* Zn-doped tetragonal (P42/nmc) ZrO₂ with Zn on 3.12% of cation sites and compensating vacancies on 1.56% of O sites, on a (111) polar-phase template at -2% epitaxial strain, in its own energetically favored orientation, one Zr₃₁ZnO₆₃ quasirandom configuration: r²SCAN+rVV10 mean bond length of Zn 1.989 Å
* wurtzite ZnO with 4 Be on Zn sites in a 16-formula-unit supercell, single stress-free SQS cell, P1: r²SCAN+rVV10 (remark: not checked against measurements; the wurtzite cell's phonons weren't tested) mean bond length of Zn 1.962 Å, effective coordination number of Zn 4, mean bond length of Be 1.685 Å, effective coordination number of Be 4